Computed values

Si(100)-(2×1), with one H on each dimer atom, etch step (*Si)2(*SiH)GeH + H(g) → (*Si)(*SiH)GeH2 + *Si• (H• breaking the Ge-Si back bond, from the Ge side; Ge in place of the reacting Si atom), 1.18 nm² cell; HSE06-D3(BJ)//r2SCAN+rVV10 (remark: not checked against measurements); reaction energy from the separated reactants to the product -0.78 eV
β-Si3N4(0001) with 6.0 NH2 and 6.0 NH per nm², Al atom (bonded to 3 N, and to N of the surface) of intact adsorbed Al(NMe2)3, coverage 0.67 per nm²; r2SCAN ΔSCF on r2SCAN+rVV10 geometries (remark: not checked against measurements); core-level Al 2p3/2 binding-energy shift (relative to Al bonded to 3 N in gaseous Al(NMe2)3) -2.04 eV; initial-state part of the Al 2p3/2 shift (relative to Al bonded to 3 N in gaseous Al(NMe2)3) -1.17 eV; final-state (screening) part of the Al 2p3/2 shift (relative to Al bonded to 3 N in gaseous Al(NMe2)3) -0.87 eV
gaseous W(vinyl)Cl5, name: pentachloro(vinyl)tungsten; PBE0-D3(BJ)//ωB97X-D3(BJ) (remark: not checked against measurements); ionization energy without geometry relaxation 9.91 eV; IP_ad (cation rearranges during geometry optimization) 7.43 eV; EA_v 3.47 eV; adiabatic electron affinity (EA_a) 3.74 eV; vertical detachment energy of the anion 3.93 eV
CuAl (C2/m), Ni on Cu's site, the 4i Cu site whose nearest neighbor is Al at 2.49 Å, cell with β = 125°; RPBE (remark: not checked against measurements); E$_f$ − E$_f$,min for Ni sites, Cu-rich limit bounded by zero native defect formation energy 0.05 eV; E$_f$ − E$_f$,min for Ni sites, Al-rich limit bounded by zero native defect formation energy 0.05 eV; relative formation energy of Ni (most stable site = 0) at chemical potentials midway between the two limits 0.05 eV
gas-phase dissociation Ru(acac)⁻ → Ru⁻ + acac, acac: acetylacetonato; ωB97M-V//ωB97X-D3(BJ) (remark: not checked against measurements; an atom's spin-orbit lowering may be too small); D(0 K) 3.06 eV
amorphous Al$_2$O$_3$ with 7.2 OH groups/nm², surface O atom (bonded to H and Al, and to B of the adsorbate; 0.5 Å below the adsorbate-free surface's top heavy atom) beside reacted B2H6 (rearranged), θ = 0.90 nm⁻²; r2SCAN ΔSCF on r2SCAN+rVV10 geometries (remark: its lab check passed, but had no case like this; one small patch, and a learned potential made the glass; the surface is metastable, as it has a lower form; other products may be lower); O 1s XPS peak position on a binding-energy scale zeroed at the adsorbate-free surface's vacuum level and calibrated with one measured line 538.80 eV; O 1s core-level shift with respect to the substrate line 2.76 eV; ΔBE_initial(O 1s) vs. substrate peak 1.79 eV; core-hole screening contribution to the O 1s BE shift relative to the substrate signal 0.97 eV
amorphous In-Ga-Zn oxide (In:Ga:Zn = 3:1:2), O atom (bonded to 2 In, 1 Ga and 1 Zn; 3.37 Å from the defect) at an O vacancy holding one H (charge +1; as H on metal; the missing O was bonded to 4 In; nearest metals In at 2.1 Å, In at 2.3 Å, In at 2.3 Å, In at 2.5 Å and Ga at 3.5 Å); r2SCAN meta-GGA (remark: such values missed their lab check; a learned potential made the glass); ¹⁷O NMR quadrupolar coupling parameter C_Q 2.40 MHz; EFG tensor asymmetry 0.49
clean Ir(111), surface Ir atom (bonded to 9 Ir, and to C and Al of the adsorbate; 0.2 Å above the adsorbate-free surface's top heavy atom) beside intact adsorbed AlMe2(OiPr), θ = 0.98 nm⁻²; r2SCAN ΔSCF on r2SCAN+rVV10 geometries (remark: its lab check passed, but had no case like this; partly dissociated, with a bond stretched by over 18%); Ir 4f7/2 core-level binding energy (CLBE, Fermi-level reference, aligned to one measured peak) 60.55 eV; Ir 4f7/2 core-level shift with respect to the substrate line -0.26 eV; ΔBE_initial(Ir 4f7/2) vs. substrate peak -0.45 eV; core-hole screening contribution to the Ir 4f7/2 BE shift relative to the substrate signal 0.19 eV
amorphous SiO$_2$ with 4.1 OH/nm², reaction Ru(acac)2(CO)2 → Ru(acac)2(CO)* + CO (Ru(acac)2(CO)2 = bis(acetylacetonato)dicarbonylruthenium) at a full inhibitor layer of (dimethylamino)trimethylsilane (bound by SiMe3(NMe2) + H* → SiC3H9* + C2H7N; 2.8 per nm²), surface cell area 1.45 nm², p = 10 Pa; transition-state theory on rev-vdW-DF2//r2SCAN+rVV10 (remark: not checked against measurements; a higher saddle may lie on the way; from a constrained structure, not a true saddle; one patch of a glass that a learned potential made; the slab has a lower form; with estimated vibrations); Arrhenius activation energy at 250 °C, relative to the adsorbed state 3.33 eV; log10 of the forward rate constant from the adsorbed state (s⁻¹) at 250 °C -21.0; log10(k$_{rev}$/s⁻¹) at 250 °C 9.6; log10 of the reactive sticking probability at 250 °C -33.7
polar orthorhombic (Pca21) ZrO2 with Si on 6.25% of the cation sites, stress-free, one quasi-random Zr30Si2O64 cell, single domain, axis 1 the long one and 3 along the polarization as counted from fluorite; DFT-LDA (remark: not checked against measurements); elastic stiffness C$_{44}$ 74 GPa; elastic stiffness C$_{55}$ 43 GPa; elastic stiffness C$_{66}$ 94 GPa
the gas-phase dissociative ionization e⁻ + Zr(SiH3)4 → Zr(SiH3)3⁺ (rearranged) + SiH3 + 2 e⁻; CCSD(T)//ωB97X-D3(BJ) (remark: not checked against measurements); thermochemical threshold at 0 K 8.08 eV
w-AlN:B with B at 8.33% of cation sites, filling adjacent (0001) cation layers successively, relaxed lattice, Al$_{44}$B$_4$N$_{48}$ simulation cell; DFT (PBEsol) (remark: the same calculation in HSE06 missed its lab check); calculated band gap E$_g$ (counting any defect levels) 3.55 eV